With r²SCAN+rVV10, we obtain for monoclinic Cu1 O5 Se1 Ti1 (No. 14) a magnetization M of 0.00 Bohr magnetons per atom. Calculations on tetragonal B1 Co3 Ti1 (No. 127) with r2SCAN yield a magnetization M of 0.66 Bohr magnetons per atom. With r2SCAN, we obtain for orthorhombic B4 Fe1 Mn2 (No. 47) a site magnetic moment (max.) of 2.43 Bohr magnetons, a spontaneous magnetization of 1.38 T, a modulus of the electron spin polarization P(E$_{F}$) of 26 % and an energetic preference for ferromagnetism over the lowest-lying alternative ordering of 20 meV per magnetic atom. With r2SCAN, we obtain for EuNi3N3 (P6/mmm) a volume of 12.0 Å³ per atom.